Computed values

Crystal, Symmetry, Theory, Harmonic mean of the directional hole effective masses [mₑ]
Al3GaBP5, Cm, DFT-PBEsol, 0.297